Simulation summary

Compound, Functional, r(Hf–F) of the reacting bond in the first reactant [Å], Mayer bond index for the Hf-F bond that reacts in the first reactant, Hirshfeld charge q_Hf in reactant 1 [e], "H–N bond length (reacting bond, second reactant) [Å]", "H-N Mayer BO (reacting bond, reactant 2)"
protonolysis reaction Hf(NH2)F3(g) + NH3(g) → Hf(NH2)2F2(g) + HF(g), ωB97X-D3(BJ), 1.92, 0.96, 0.98, 1.01, 1.00